DFT results

* MgSe2O5 (Pbcn): DFT-r2SCAN ε(0) 8.7
* pyrochlore Ti2Tb2O7: TASK (remark: 4f levels left out) calculated band gap 3.63 eV